{"formula": "Fe3Rh4", "sg": "I4/mmm, No. 139", "xc": "r2SCAN", "states at the Fermi level per eV per atom of its element (Fe 3d)": 0.30, "states at the Fermi level per eV per atom of its element (Rh 4d)": 0.52}
{"formula": "Rh3RuZr4", "sg": "I4/mmm, No. 139", "xc": "r2SCAN", "states at the Fermi level per eV per atom of its element (Zr 4d)": 0.76, "states at the Fermi level per eV per atom of its element (Ru 4d)": 0.47, "states at the Fermi level per eV per atom of its element (Rh 4d)": 0.69}
{"formula": "AlCu3Pt6", "sg": "P21/m, No. 11", "xc": "r2SCAN", "states at the Fermi level per eV per atom of its element (Pt 5d)": 0.69, "states at the Fermi level per eV per atom of its element (Cu 3d)": 0.29, "states at the Fermi level per eV per atom of its element (Al 3p)": 0.14}
{"formula": "OZr3", "sg": "R-3c, No. 167", "xc": "r2SCAN", "states at the Fermi level per eV per atom of its element (Zr 4d)": 0.41, "states at the Fermi level per eV per atom of its element (O 2p)": 0.020}
{"formula": "Rh9Si2Ti3Y3", "sg": "P-62m, No. 189", "xc": "r2SCAN", "states at the Fermi level per eV per atom of its element (Y 4d)": 0.21, "states at the Fermi level per eV per atom of its element (Ti 3d)": 0.34, "states at the Fermi level per eV per atom of its element (Rh 4d)": 0.25, "states at the Fermi level per eV per atom of its element (Si 3p)": 0.17}
{"formula": "CO5Y6", "sg": "C2/m, No. 12", "xc": "r2SCAN", "states at the Fermi level per eV per atom of its element (Y 4d)": 0.46, "states at the Fermi level per eV per atom of its element (C 2p)": 0.064, "states at the Fermi level per eV per atom of its element (O 2p)": 0.052}
{"formula": "CIrLa2Zn", "sg": "P4/mmm, No. 123", "xc": "r2SCAN", "states at the Fermi level per eV per atom of its element (La 5d)": 0.68, "states at the Fermi level per eV per atom of its element (La 4f)": 0.12, "states at the Fermi level per eV per atom of its element (Ir 5d)": 0.43, "states at the Fermi level per eV per atom of its element (Zn 3d)": 0.009, "states at the Fermi level per eV per atom of its element (C 2p)": 0.18}
{"formula": "NdCoGe3", "sg": "I4mm", "xc": "r2SCAN", "states at the Fermi level per eV per atom of its element (Nd 5d)": 0.25, "states at the Fermi level per eV per atom of its element (Co 3d)": 0.59, "states at the Fermi level per eV per atom of its element (Ge 4s)": 0.045, "states at the Fermi level per eV per atom of its element (Ge 4p)": 0.20}
{"formula": "Si6Ta2W", "sg": "C222, No. 21", "xc": "r2SCAN", "states at the Fermi level per eV per atom of its element (Ta 5d)": 0.57, "states at the Fermi level per eV per atom of its element (W 5d)": 0.48, "states at the Fermi level per eV per atom of its element (Si 3p)": 0.073}
{"formula": "Au2CaGa2", "sg": "I4/mmm, No. 139", "xc": "r2SCAN", "states at the Fermi level per eV per atom of its element (Ca 3d)": 0.44, "states at the Fermi level per eV per atom of its element (Au 5d)": 0.11, "states at the Fermi level per eV per atom of its element (Ga 4s)": 0.066, "states at the Fermi level per eV per atom of its element (Ga 4p)": 0.52}
{"formula": "PSe5Y5", "sg": "C2/m, No. 12", "xc": "r2SCAN+rVV10", "states at the Fermi level per eV per atom of its element (Y 4d)": 0.53, "states at the Fermi level per eV per atom of its element (P 3p)": 0.057, "states at the Fermi level per eV per atom of its element (Se 4p)": 0.054}
{"formula": "Ag2CdCl9K3", "sg": "P-3m1, No. 164", "xc": "r2SCAN+rVV10", "states at the Fermi level per eV per atom of its element (Ag 4d)": 0.55, "states at the Fermi level per eV per atom of its element (Cd 4d)": 0.023, "states at the Fermi level per eV per atom of its element (Cl 3p)": 0.22}
{"formula": "Ba4Pd3Ge", "sg": "Pmm2", "xc": "r2SCAN", "states at the Fermi level per eV per atom of its element (Ba 5d)": 0.43, "states at the Fermi level per eV per atom of its element (Pd 4d)": 0.19, "states at the Fermi level per eV per atom of its element (Ge 4s)": 0.010, "states at the Fermi level per eV per atom of its element (Ge 4p)": 1.09}
{"formula": "Cu2PdPt", "sg": "Fm-3m, No. 225", "xc": "r2SCAN", "states at the Fermi level per eV per atom of its element (Pd 4d)": 1.01, "states at the Fermi level per eV per atom of its element (Pt 5d)": 1.29, "states at the Fermi level per eV per atom of its element (Cu 3d)": 0.64}
{"formula": "Cu5FePd6", "sg": "Cmmm, No. 65", "xc": "r2SCAN", "states at the Fermi level per eV per atom of its element (Fe 3d)": 0.74, "states at the Fermi level per eV per atom of its element (Pd 4d)": 0.17, "states at the Fermi level per eV per atom of its element (Cu 3d)": 0.14}
{"formula": "Ba4O12RhTi3", "sg": "P3m1, No. 156", "xc": "r2SCAN", "states at the Fermi level per eV per atom of its element (Ba 5d)": 0.025, "states at the Fermi level per eV per atom of its element (Rh 4d)": 2.10, "states at the Fermi level per eV per atom of its element (Ti 3d)": 0.028, "states at the Fermi level per eV per atom of its element (O 2p)": 0.15}
{"formula": "Fe3NiRh4", "sg": "Pmmm, No. 47", "xc": "r2SCAN", "states at the Fermi level per eV per atom of its element (Fe 3d)": 0.60, "states at the Fermi level per eV per atom of its element (Ni 3d)": 1.47, "states at the Fermi level per eV per atom of its element (Rh 4d)": 0.30}
{"formula": "Au5Sb4", "sg": "I4/m, No. 87", "xc": "r2SCAN+rVV10", "states at the Fermi level per eV per atom of its element (Au 5d)": 0.13, "states at the Fermi level per eV per atom of its element (Sb 5s)": 0.047, "states at the Fermi level per eV per atom of its element (Sb 5p)": 0.70}
{"formula": "Y4Co4In", "sg": "C2/m", "xc": "r2SCAN", "states at the Fermi level per eV per atom of its element (Y 4d)": 0.47, "states at the Fermi level per eV per atom of its element (Co 3d)": 0.50, "states at the Fermi level per eV per atom of its element (In 5s)": 0.018, "states at the Fermi level per eV per atom of its element (In 5p)": 0.48}
{"formula": "Ba3GeIn", "sg": "Fmmm, No. 69", "xc": "r2SCAN", "states at the Fermi level per eV per atom of its element (Ba 5d)": 0.44, "states at the Fermi level per eV per atom of its element (In 5s)": 0.011, "states at the Fermi level per eV per atom of its element (In 5p)": 0.75, "states at the Fermi level per eV per atom of its element (Ge 4s)": 0.014, "states at the Fermi level per eV per atom of its element (Ge 4p)": 0.54}
{"formula": "Sc6IrGa5", "sg": "Cmmm", "xc": "r2SCAN", "states at the Fermi level per eV per atom of its element (Sc 3d)": 0.37, "states at the Fermi level per eV per atom of its element (Ir 5d)": 0.30, "states at the Fermi level per eV per atom of its element (Ga 4s)": 0.031, "states at the Fermi level per eV per atom of its element (Ga 4p)": 0.12}
{"formula": "Pt8TaZn2", "sg": "C2/m, No. 12", "xc": "r2SCAN", "states at the Fermi level per eV per atom of its element (Ta 5d)": 0.73, "states at the Fermi level per eV per atom of its element (Pt 5d)": 0.70, "states at the Fermi level per eV per atom of its element (Zn 3d)": 0.014}
{"formula": "Fe2Pd8Ta", "sg": "C2/m, No. 12", "xc": "r2SCAN", "states at the Fermi level per eV per atom of its element (Ta 5d)": 0.84, "states at the Fermi level per eV per atom of its element (Fe 3d)": 0.71, "states at the Fermi level per eV per atom of its element (Pd 4d)": 0.25}
{"formula": "La12Ni6Sb", "sg": "Im-3, No. 204", "xc": "r2SCAN", "states at the Fermi level per eV per atom of its element (La 5d)": 1.27, "states at the Fermi level per eV per atom of its element (La 4f)": 0.13, "states at the Fermi level per eV per atom of its element (Ni 3d)": 0.28, "states at the Fermi level per eV per atom of its element (Sb 5s)": 0.046, "states at the Fermi level per eV per atom of its element (Sb 5p)": 0.30}